First-principles data

Q: What does PBE give for Ca₂Mg₂HfScGe₄ (space group Amm2, no. 38) (+1.6% biaxial strain in the (001) plane)?
A: The electronic density of states near the Fermi level (within about 0.2 eV) is 0.346 states/eV per atom.

Task: estimate the vdW-DF-cx result for Fe2Pt2PdNi3 (space group Pmm2) (-3% uniaxial strain along [001]).
Answer: electronic density of states near the Fermi level (within about 0.2 eV) 0.858 states/eV per atom, electron spin polarization in an energy window around EF -57.13 % and largest on-site spin moment 3.009 Bohr magnetons

Q: What does PBEsol give for Ir₂Co₃Ni (space group C2/m, no. 12) (+2.4% uniaxial strain along [001])?
A: The electronic density of states near the Fermi level (within about 0.2 eV) is 1.339 states/eV per atom, the electron spin polarization in an energy window around EF is -17.93 %, the largest on-site spin moment is 1.620 Bohr magnetons, the strain energy is 6.472 meV per atom and the uniaxial stress (+ tensile, − compressive) is 6.940 GPa.

Task: estimate the optB88-vdW result for Cs₂SBrF₆ (space group Fm-3m, no. 225).
Answer: electronic density of states near the Fermi level (within about 0.2 eV) 0.379 states/eV per atom

Task: estimate the PBE result for Mo₃Si (space group Pm-3n, no. 223) (on the lattice of Cr3Si).
Answer: electronic density of states near the Fermi level (within about 0.2 eV) 0.395 states/eV per atom

Q: What does PBEsol give for GeC (space group Fm-3m) (on the lattice of SiC)?
A: The electronic density of states near the Fermi level (within about 0.2 eV) is 0.248 states/eV per atom, the mean Fermi velocity ⟨vF⟩ is 6.626 10⁵ m/s, the polycrystalline shear modulus in the Voigt-Reuss-Hill approximation is 256.8 GPa, the aggregate Young's modulus Y (VRH) is 645.7 GPa, the second-order elastic constant C11 is 781.5 GPa and the second-order elastic constant C12 is 274.0 GPa.

Task: estimate the LDA result for ordered Zr₀.₅Ti₀.₅Se₂ (space group I-4m2, no. 119).
Answer: electronic density of states near the Fermi level (within about 0.2 eV) 0.280 states/eV per atom

Task: estimate the PBEsol result for Co₂RhPt (space group P3m1, no. 156) (on the lattice of Ru2RhPt).
Answer: electronic density of states near the Fermi level (within about 0.2 eV) 1.213 states/eV per atom, electron spin polarization in an energy window around EF -35.55 % and largest on-site spin moment 2.012 Bohr magnetons

Q: What does r2SCAN give for In (space group I4/mmm, no. 139)?
A: The electronic density of states near the Fermi level (within about 0.2 eV) is 0.416 states/eV per atom and the mean Fermi velocity ⟨vF⟩ is 15.97 10⁵ m/s.

Q: What does LAK give for NiAu2InSn (space group P3m1)?
A: The electronic density of states near the Fermi level (within about 0.2 eV) is 0.407 states/eV per atom.

Q: What does LAK give for YFeO₃ (space group R-3c, no. 167)?
A: The electronic density of states near the Fermi level (within about 0.2 eV) is 0.194 states/eV per atom, the electron spin polarization in an energy window around EF is -6.93 % and the largest on-site spin moment is 4.124 Bohr magnetons.

Task: estimate the PBEsol result for full-Heusler MnFe₂Si.
Answer: electronic density of states near the Fermi level (within about 0.2 eV) 1.003 states/eV per atom, mean Fermi velocity ⟨vF⟩ 1.343 10⁵ m/s, electron spin polarization in an energy window around EF 98.03 %, largest on-site spin moment 2.429 Bohr magnetons, direction-averaged Drude plasma frequency 2.678 eV and direction-averaged resistivity scaling figure of merit (ρ0λ) 11.94 10⁻¹⁶ Ω m²